Simulation summary

| Formula | Method | Remark | Separation work [J/m^2] |
|---|---|---|---|
| cubic ZrN(100)/half-Heusler TmNiSb(100) interface | r²SCAN+rVV10 | this method failed a lab check: work of separation | 2.18 |